According to rev-vdW-DF2, monoclinic Ge2 S3 Sn2 Te1 in Pm, no. 6 has an average distance from S to its 3 nearest neighbors of 2.584 Å.
According to rev-vdW-DF2, monoclinic Pd1 Pt1 S1 Se3 in P2_1, no. 4 has an average distance from S to its 3 nearest neighbors of 2.339 Å.
At the GGA-PBE level, orthorhombic O2 S6 Ti3 Zr1 in Amm2, no. 38 shows an average distance from S to its 3 nearest neighbors of 2.492 Å.
At the r²SCAN level, monoclinic Bi4 I4 S3 Se1 in Pm, no. 6 shows an average distance from S to its 3 nearest neighbors of 2.709 Å and an average distance from Se to its 3 nearest neighbors of 2.815 Å.
At the r2SCAN+D3(BJ) level, monoclinic Hf1 S2 Sn1 Te2 in P2/m, no. 10 shows an average distance from S to its 3 nearest neighbors of 2.591 Å and an average distance from Te to its 3 nearest neighbors of 2.905 Å.